crystal & system & functional & remark & result \\
\hline
(100) germanium substrate, originally bare with buckled dimers in a p(2×2) pattern, that has taken up 9.4 × 10¹⁴ Cl atoms cm⁻² & recoil ejection of GeCl3 from the surface, kick along the outward normal to the group GeCl3 as a whole, which has 1 Ge-Ge bond to the surface and whose Ge lies 1.39 Å below the highest atom, 1.28 nm² cell at 0 K, one trajectory after a recoil of 2.729 eV & r2SCAN molecular dynamics & may be off, as the trajectory didn't conserve energy well & max. displacement in the slab as the GeCl₃ group gets clear 0.62 Å \\
initially bare Si(111), with adatoms and rest atoms (2×2), then modified (added H: 1.3 per nm²) & recoil ejection of SiH from the surface, kick along the outward normal to the group SiH as a whole, which has 3 Si-Si bonds to the surface and whose Si lies 1.49 Å below the highest atom, 1.54 nm² cell at 0 K, one trajectory after a recoil of 9.114 eV & r2SCAN molecular dynamics & - & max. displacement in the slab as the SiH group gets clear 0.74 Å \\